DFT-r2SCAN predicts that a Ba contact to SiGe(110) has an interface energy of -0.500 J/m².